DFT results

Task: estimate the HSE06 on r2SCAN geometries result for an excess Sc atom in a SiC:H dielectric with 42% H (in charge state +1, EF = (E_VBM + E_CBM)/2, averaged over the most favourable site per cell) (remark: not checked against measurements; the glass is a bond-switching model; the glass settled further in some cells).
Answer: solution energy (against a free Sc atom) -3.09 eV

Task: estimate the PBEsol on r2SCAN geometries result for a Pt_i center in iridium oxide (IrO2) (space group No. 136) (remark: not checked against measurements).
Answer: solution energy (against bulk Pt) 6.35 eV

Task: estimate the optB86b-vdW on r2SCAN geometries result for interstitial Si in Ta5N6 (space group P63/mcm) (remark: not checked against measurements).
Answer: solution energy (against bulk Si) 2.60 eV

Task: estimate the optB86b-vdW on r2SCAN geometries result for V on Ti's site in Ti2N (space group P42/mnm) (remark: not checked against measurements).
Answer: solution energy (against bulk V and bulk Ti) 0.65 eV

Task: estimate the HSE06 on r2SCAN geometries result for an extra Ag atom in amorphous HfSiO4 (charge +1, Fermi level at mid-gap, mean over cells' lowest sites) (remark: not checked against measurements; a learned potential made the glass).
Answer: solution energy (against a free Ag atom) -1.91 eV

Task: estimate the RPBE on r2SCAN geometries result for a Ge_Ru center in ruthenium monosilicide (RuSi) (space group No. 221) (Δμi ≤ 0 and vacancy E_f ≥ 0 as the only bounds on the rich limits, no limits from other compounds) (remark: not checked against measurements; may not be converged with the cell's size).
Answer: solution energy (Ru-rich, Ge from bulk Ge) 3.91 eV and solution energy (Si-rich, Ge from bulk Ge) 3.44 eV

Task: estimate the PBEsol on r2SCAN geometries result for an interstitial Y in porous organosilicate glass (SiCOH) (methyl:Si ratio 2:3) (q = 0, average of the lowest-energy sites of the cells) (remark: not checked against measurements; the glass is a bond-switching model).
Answer: solution energy (against bulk Y) 0.76 eV and solution energy (against a free Y atom) -3.85 eV

Task: estimate the optB86b-vdW on r2SCAN geometries result for Ni on Au's site in AuAl2 (space group Fm-3m) (remark: not checked against measurements).
Answer: solution energy (against bulk Ni and bulk Au) -0.18 eV

Q: What does r2SCAN meta-GGA give for a single interstitial Pd atom in a-TaB2 (relaxed from the largest voids, site-averaged) (remark: not checked against measurements; a learned potential made the glass; the glass settled further at some sites)?
A: The solution energy (against bulk Pd) is 0.80 eV.

Task: estimate the r2SCAN meta-GGA result for a Sb_Pd center in palladium silicide (Pd2Si) (space group No. 189) (lowest-energy inequivalent site, rich limits bounded by the elemental phases or spontaneous vacancy formation, competing compounds not considered) (remark: not checked against measurements).
Answer: solution energy (Pd-rich, Sb from bulk Sb) 1.96 eV and solution energy (Si-rich, Sb from bulk Sb) 0.92 eV

Task: estimate the optB86b-vdW on r2SCAN geometries result for Sn on Ir's site in IrSi (space group Pnma) (rich limits set by the pure elements or spontaneous vacancies, ignoring other compounds) (remark: not checked against measurements).
Answer: solution energy (Ir-rich, Sn from bulk Sn) 2.04 eV and solution energy (Si-rich, Sn from bulk Sn) 0.74 eV

Task: estimate the PBEsol on rescaled r2SCAN geometries result for the V_Ta–Cl complex in Ta2AlC (space group No. 194) (Cl coordination: 3 Al + 1 Ta, vacancy E_f included, Cl ref.: HCl with H2 evolved, Ta ref.: pure element) (remark: not checked against measurements).
Answer: solution energy (without zero-point energy) 4.92 eV and solution energy (with zero-point energy from r2SCAN) 4.92 eV

Q: What does PBEsol on r2SCAN geometries give for an added Ni atom in a-SiOCN (11% H) (in charge state -1, EF = (E_VBM + E_CBM)/2, averaged over the most favourable site per cell) (remark: not checked against measurements; the glass is a bond-switching model; this method may prefer other sites)?
A: The solution energy (against bulk Ni) is 2.83 eV and the solution energy (against a free Ni atom) is -2.63 eV.

Task: estimate the RPBE on rescaled r2SCAN geometries result for C trapped at a vacancy of Rh in RhSi (space group Pnma) (C next to 4 Si and 1 Rh, host Si displaced off the lattice sites, including the vacancy's formation, C taken from CH4 with release of H2, removed Rh referred to the pure element) (remark: not checked against measurements).
Answer: solution energy (without zero-point energy) 5.60 eV and solution energy (with zero-point energy from r2SCAN) 5.07 eV

Q: What does optB86b-vdW on r2SCAN geometries give for a Fe_Al center in Ti2AlN (space group No. 194) (remark: not checked against measurements)?
A: The solution energy (against bulk Fe and bulk Al) is 1.36 eV.

Q: What does optB86b-vdW on r2SCAN geometries give for a Fe_Ti center in titanium carbide (TiC) (space group No. 225) (Δμi ≤ 0 and vacancy E_f ≥ 0 as the only bounds on the rich limits, no limits from other compounds) (remark: not checked against measurements)?
A: The solution energy (Ti-rich, Fe from bulk Fe) is 2.47 eV and the solution energy (C-rich, Fe from bulk Fe) is 1.61 eV.